Simulation summary

* the gas-phase dissociation La(SMe)3⁺ → La(SMe)2⁺ + SMe: ωB97M-V//ωB97X-D3(BJ) (remark: not checked against measurements) dissociation energy D_0 1.34 eV
* the gas-phase dissociation AuCl(PMe3)⁻ (in loosely held pieces) → Au(PMe3)⁻ (as loosely held pieces) + Cl: ωB97M-V//ωB97X-D3(BJ) (remark: not checked against measurements; the ion is at best metastable; a dipole-bound anion wouldn't show in this basis) dissociation energy D_0 3.08 eV